Computed values

the gas-phase ion-pair formation e⁻ + Mg(OH)(Me-amd) → Mg(OH)⁺ + Me-amd⁻ + e⁻, Me-amd: N,N'-dimethylacetamidinato by r2SCAN-D4//ωB97X-D3(BJ) (remark: not checked against measurements) → minimum energy thermochemically required for the reaction at 0 K 9.99 eV
β-Si₃N₄(0001) with 6.0 NH₂/nm² and 6.0 NH/nm², band of the antisymmetric N-H stretch of weakly hydrogen-bonded NH2 bonded to Hf and Si (one mode per cell) at the reacting site before the step N-H* + N-HfCl3* → (N)2HfCl2* + HCl (earlier: HfCl4 binds at N-H and loses Cl as HCl), 1.5 nm² cell by r2SCAN+rVV10 (remark: such values missed their lab check in r2SCAN+rVV10) → band position (harmonic approximation) 3559 1/cm, harmonic frequency ω of the deuterated analog (D for H) 2623 1/cm
bare Ru(0001), band of the in-plane vibration of H bonded to three Ru (the 3rd highest in wavenumber of 3 such; 2 modes per cell) at the reacting site after the step SiH2Cl* → SiH2* + Cl* (earlier: SiH2Cl2 dissociates at its bond to Cl), 1.0 nm² cell by DFT (PBEsol) (remark: not checked against measurements; two H had left the Si atom beforehand, which the equation doesn't show; the product may have lower forms) → absolute IR intensity A per cell (E-field perpendicular to the surface) 0.2 km/mol
p(2×2)-O/Ir(111) (0.25 ML, fcc hollow), Si atom (bonded to 3 H and Cl) of intact adsorbed SiH3Cl, coverage 0.98 per nm² by r2SCAN ΔSCF on r2SCAN+rVV10 geometries (remark: not checked against measurements; at best metastable, as a reacted form is lower) → Si 2p3/2 CLS (reference: Si bonded to 3 H and Cl in SiH₃Cl gas, WF of the adsorbate-free surface added) -1.18 eV, initial-state part of the Si 2p3/2 shift (relative to Si bonded to 3 H and Cl in gaseous SiH3Cl, after adding the adsorbate-free surface's work function) 1.08 eV, final-state (screening) part of the Si 2p3/2 shift (relative to Si bonded to 3 H and Cl in gaseous SiH3Cl, after adding the adsorbate-free surface's work function) -2.26 eV
aqueous-phase ligand substitution [Au(C₂H₅NO₂)(OH)(H₂O)₂]²⁺ + C₂H₄NO₂⁻ → [Au(C₂H₄NO₂)₂]⁺ + 3 H₂O, ligand, in any protonation state: glycinate by ωB97M-V/SMD//B3LYP-D4 with 12 explicit outer waters plus a DLPNO-CCSD(T) correction found without them (remark: the same calculation in ωB97M-V/SMD missed its lab check; the method's mean absolute error on like measurements is 2.3 log units; a structure keeps a stray imaginary mode) → log10 of the complex formation constant at 25 °C 19.5
aqueous [Rh(C3H2O4)(H2O)4]⁺, octahedral, singlet, ligand bound by 2 carboxyl O; ligand, in any protonation state: malonate by B3LYP-D4/C-PCM with no outer waters → length of the bond between Rh and the carboxyl O of the ligand 1.983 Å, min. Rh–water bond length 2.050 Å, largest Rh–Ow bond distance 2.093 Å
clean Si(001)-2×1, reaction Ge2H6(g) → Ge2H5* + H* (dissociative adsorption) at facing atoms of two dimer rows (bare Si and bare Si), 2.36 nm² cell by rev-vdW-DF2//r2SCAN+rVV10 (remark: not checked against measurements) → ΔE_ads of the pre-reaction complex (negative when bound) -0.69 eV
vapor-phase protolysis SiH₂(CH₃)(N(CH₃)₂) + H₂ -> SiH₃N(CH₃)₂ + CH₄ by ωB97X-D3(BJ) → length of the new silicon–hydrogen bond in the first reaction product 1.49 Å, Mayer bond order (MBO) of the newly formed Si–H bond in the first product 0.95, q_Hirshfeld(Si) in product 1 0.34 e, d(H–C) of the new bond in the second product 1.10 Å, H-C Mayer BO (bond formed, product 2) 1.00
O-vacancy defect near the HfO₂(100) (orthorhombic)/Al₂O₃ (amorphous) interface, 0.8 Å into the orthorhombic HfO2 from interface 1, at a site bonded to 1 Al + 2 Hf by hybrid DFT (HSE06) (remark: one site in one model; this method missed its lab check) → U_eff (q = +1) 0.13 eV, U_eff (q = 0) 0.86 eV, U_eff (q = -1) 0.07 eV
Ta₂C in P3̄m1, trigonal, Ge interstitial by optB86b-vdW on r2SCAN geometries (remark: not checked against measurements; it pushes an atom of C off its site) → dissolution energy of Ge, referenced to bulk Ge 4.49 eV
wz-ZnS, stress-free, uniform polarization reversal through the layered hexagonal structure by r2SCAN+rVV10 (remark: not checked against measurements) → switching barrier Eb 349.7 meV per formula unit
diamond (Fd-3m) with B on 3.12% of the C sites (5.5×10²¹ cm⁻³), periodic array of neutral dopants, at the undoped r2SCAN lattice, no spin-orbit coupling by HSE06 on r2SCAN geometries (remark: not checked against measurements) → root-mean-square matrix element for hole scattering by dopants, multiplied by the cell volume, at wavevector transfer 1.25 Å⁻¹ and 0.82 eV from the band edge 63 eV Å³
α-Al₂O₃ in R3̄c, rhombohedral, defect pair of a Ga substitutional on Al and the H interstitial, net spin 0 μB at charge +1 and 1 μB at charge 0, in a metastable form at charge 0 by DD-r2SCAN (remark: one charge is never the lowest (negative U)) → (0/+1) donor level above the valence band 8.15 eV, (0/+1) donor level below the conduction band 2.00 eV
rutile (TiO₂), Cu substitutional on Ti, net spin 4 μB at charge +1 and 3 μB at charge 0 by DD-r2SCAN (remark: the same atoms are lower as another defect; depends on the cell's size; from an extrapolated curve; such barriers missed their lab check, and real ones can be far lower) → classical thermal barrier for electron capture from the 1D configuration-coordinate model, starting charge state +1 0.98 eV, Marcus-theory energy barrier to electron capture, initial charge +1 0.74 eV
wurtzite AlN, defect pair of a C substitutional on N and a Sc substitutional on Al, charge 0, spin 1/2, about C3v symmetry, nucleus: Sc with 3 N at 2.04 to 2.05 Å and 1 C at 2.12 Å, part of the defect, 2.12 Å from the atom with the most spin by DD-PBE0 on HSE06 geometries (remark: not checked against measurements) → ⁴⁵Sc quadrupolar coupling constant CQ -27.2 MHz
interstitial oxygen near the interface between amorphous Al₂O₃ and the underlying amorphous In₃GaZn₂O₈, 1.5 Å into the amorphous Al2O3 from interface 2, bonded to 2 O at charge +2, bonded to 2 Al + 1 Ga at charge -2 by hybrid DFT (HSE06) (remark: one site in one model; its depth differs with its charge) → M_tot (spin) for charge state +1 1 Bohr magnetons, distance from the O atom to its nearest bonded neighbour, O, charge state +1 1.301 Å, IAO charge on the oxygen atom (q = +1) -0.19 e, maximum Hirshfeld spin moment on a single atom (O), charge state +1 0.50 Bohr magnetons
Pca2₁ Hf₀.₂₅Zr₀.₇₅O₂ with 6.25% Si on the cation sites, stress-free, one quasi-random Zr23Hf7Si2O64 cell, uniform polarization reversal through the tetragonal structure by HSE06 on r2SCAN+rVV10 geometries (remark: a more distorted form of the stress-free polar phase is lower) → calculated band gap (at the transition state) 5.56 eV
bixbyite La₂O₃, Ru interstitial by DD-RSH-CAM (remark: a lower state may be missing; less sure for a partly filled d or f shell; r2SCAN misplaces the host's 4f levels; the host's gap may be too wide; this method missed its lab check) → (0/+1) donor level above the valence band 4.90 eV, (0/+1) donor level below the conduction band 1.32 eV
a Si vacancy near the interface of SiO2 on Si0.75Ge0.25(001) strained to Si, 7.8 Å into the Si0.75Ge0.25 from interface 1, at a site bonded to 1 Ge + 3 Si by hybrid DFT (HSE06) (remark: one site in one model; one charge is only metastable; this method missed its lab check) → Franck–Condon (vertical) charge transition level, +2 → +1, above the Si₀.₇₅Ge₀.₂₅ valence band edge -0.31 eV, E_relax after vertical transition (+2 → +1) 0.09 eV, Franck–Condon (vertical) charge transition level, +1 → +2, above the Si₀.₇₅Ge₀.₂₅ valence band edge -0.49 eV, E_relax after vertical transition (+1 → +2) 0.10 eV, mass-weighted atomic displacement on charge capture or emission, ΔQ (+2/+1) 1.7 amu^½ Å
amorphous In-Zn mixed oxide with a molar In-to-Zn ratio of 1:5, H atom (of a hydroxyl; nearest O at 0.969 and 2.07 Å; its O has Zn at 1.97 Å (which has 5 O), Zn at 2.05 Å (5 O), Zn at 2.09 Å (5 O)) at interstitial H (charge +1; as a hydroxyl; nearest metals Zn at 2.4 Å, Zn at 2.5 Å, Zn at 2.5 Å, Zn at 2.6 Å and Zn at 2.6 Å) by HSE06 on r2SCAN geometries (remark: such values missed their lab check, which had only other elements; a learned potential made the glass; includes a lasting rearrangement of the glass) → ²H QCC (C_Q) 0.282 MHz, ηQ 0.03
coherent, periodic (111) multilayer of perovskite-phase CaTiO₃ and CaHfO₃, 1 and 1 cation planes in turn, stress-free by DFT (PBEsol) (remark: not checked against measurements) → energy measured from the phase-separated perovskites 0.5 CaTiO₃ + 0.5 CaHfO₃ 60.5 meV per formula unit
SiO₂(101) surface in the α-cristobalite phase with a silanol number of 4.9 OH/nm² (single silanols), etch step (*O)3SiF + H2O(g) → (*O)2SiF(OH) + *OH (H2O breaking the Si-O back bond; biaxially strained by +2%), 1.70 nm² cell by HSE06-D3(BJ)//r2SCAN+rVV10 (remark: not checked against measurements) → ΔE_ads prior to reaction (< 0 when bound) -0.68 eV, energy of reaction (infinitely separated reactants to product) 0.35 eV, product energy relative to the separated reactants at the best site found -0.05 eV
AlAs (space group F-43m) doped with 3.4×10²⁰ cm⁻³ S occupying 1.56% of the As sublattice, periodic array of neutral dopants, at the undoped r2SCAN lattice, no spin-orbit coupling by LAK on r2SCAN geometries (remark: not checked against measurements) → Fermi level position above the CBM (pristine host, same electron density, compensating jellium) 0.198 eV
amorphous Ga2O3, O atom (bonded to 3 Ga; 3.06 Å from the defect) (the lower in coupling of 2 such) at an O vacancy with one H 3.0 Å away (charge -1; as H on metal; the missing O was bonded to 3 Ga; the metals nearest to the vacant site are Ga at 1.5 Å, Ga at 1.8 Å, Ga at 2.3 Å, Ga at 3.2 Å and Ga at 3.5 Å) by LAK on r2SCAN geometries (remark: such values missed their lab check; a learned potential made the glass; metals trap two of the electrons) → C_Q(¹⁷O) -4.64 MHz
substitutional lithium on an ruthenium site in a-Ru₅₀Ti₅₀, mean over sites by RPBE on r2SCAN geometries (remark: not checked against measurements; a learned potential made the glass; only 2 sites gave a value; sites were chosen for an easy hop of the host's atom) → barrier to jump into a neighbouring Ru vacancy 0.30 eV
MoTe₂ (2H polytype, P63/mmc) containing 5.4×10²⁰ Sb atoms per cm³ on 2.08% of its Te lattice sites, bulk layered crystal, periodic array of neutral dopants, at the undoped r2SCAN+rVV10 lattice, no spin-orbit coupling by LAK on r2SCAN+rVV10 geometries (remark: the same calculation in HSE06 missed its lab check) → c-axis optical mass m*_opt (undoped host, rigid bands, same hole concentration) 1.98 m0, optical effective mass perpendicular to the c axis of the undoped host in the rigid-band approximation at the same hole concentration 0.984 m0
CH₃C(CH₃)OH(ads) → CH₃C(CH₂)OH(ads) + H(ads) on the W(110) surface by RPBE//rev-vdW-DF2 → intrinsic activation energy of the surface step, from the adsorbed reactant 0.55 eV
zinc-blende GaAs, defect pair of a Te substitutional on As and a Ga monovacancy, net spin 2 μB at charge 0 and 1 μB at charge -1 by DD-r2SCAN + one-dimensional multiphonon theory with HSE06 coupling (remark: from an extrapolated curve; such values missed their lab check badly, and real capture can be far faster) → direct non-radiative multiphonon capture cross-section for holes at 300 K, defect initially in charge state -1 1.4e-14 cm²
H₃PO₄-mediated Si–O bond scission in the SiO₂ model cluster Si(OH)₂F-OSi(OH)₃ in water, 1 further explicit water, etchant at 1 mol/L, an alternative to the lowest path found, associative path by LC-ωPBE-D3(BJ)/SMD//B3LYP-D4 (remark: this method missed its lab check) → free energy of activation ΔG_act (25 °C, max. rise from reactants or any prior minimum) 49.9 kJ mol⁻¹
an α-In2Se3-type monolayer of AlInSe2Te (Se-Al-Te-In-Se from the bottom), the polar form is the one with its fourfold metal below, in the reversed form with its fourfold metal above, on the polar form's lattice by DFT-LDA (remark: not checked against measurements; the polar form is unstable) → change in electrostatic potential from the vacuum below to the vacuum above 1.201 V
bare Cu(111) surface, ordered monolayer of the phosphonic acid C2H7O3P (R-PO(OH)2 → RPO3H* + ½ H2, R = ethyl), 5.21 molecules per nm², 2 per cell by r2SCAN+rVV10 on rev-vdW-DF2 geometries (remark: this kind of calculation missed its lab check; such changes were mostly too negative) → work-function modification Δϕ due to the coating -1.16 eV
low-density a-InGaZnO₄ (5.24 g/cm³) with interstitial O, at a site where it rests at charge 0 as a peroxide ion, with O bonded to Ga at 1.89 Å, Zn at 2.11 Å, and O bonded to Ga at 1.93 Å, Zn at 2.18 Å, Fermi level at the conduction band minimum, against ½O2 by DFT (r2SCAN) (remark: a learned potential made the glass; not checked against measurements, and a related check on crystals missed; one site in one model; includes a lasting rearrangement of the glass) → defect formation energy E^f[X^q] for q = -2 -1.40 eV